RPBE on r²SCAN geometries run on WN (tungsten mononitride) (Pm-3m, cubic), Si dopant on a N site (remark: not checked against measurements) finished: heat of solution of silicon (references: bulk Si, N2) = 2.26 eV